Computed values

## baddeleyite-type hafnium oxide, Ti-for-Hf substitution paired with an O-site vacancy, charge -1, spin 1/2, on the O site with 3 Hf at a mean 2.08 Å, about C1 symmetry, nucleus: O with 3 Hf at 2.10 to 2.18 Å and 1 Ti at 2.41 Å, 2.41 Å from the atom with the most spin
HSE06 hybrid DFT results
oxygen-17 hyperfine interaction tensor eigenvalue closest to zero: -4.32 MHz
¹⁷O principal hyperfine coupling constant (middle by magnitude): -5.30 MHz
¹⁷O HFC principal value A$_{ii}$ (greatest in magnitude): -6.82 MHz
core-polarization contribution to the ¹⁷O isotropic hyperfine coupling constant: 0.09 MHz

## orthorhombic disilicon dinitride oxide (Si$_{2}$N$_{2}$O) in Cmc2$_{1}$, antisite O on the N sublattice, charge -2, spin 1/2, about C1 symmetry, nucleus: O with 3 Si at 1.75 to 1.88 Å, part of the defect, 1.78 Å from the atom with the most spin
HSE06 hybrid DFT results
remark: this charge is never the stable one
oxygen-17 hyperfine interaction tensor eigenvalue closest to zero: 3.75 MHz
¹⁷O principal hyperfine coupling constant (middle by magnitude): 6.51 MHz
¹⁷O HFC principal value A$_{ii}$ (greatest in magnitude): -24.0 MHz
core-polarization contribution to the ¹⁷O isotropic hyperfine coupling constant: 7.72 MHz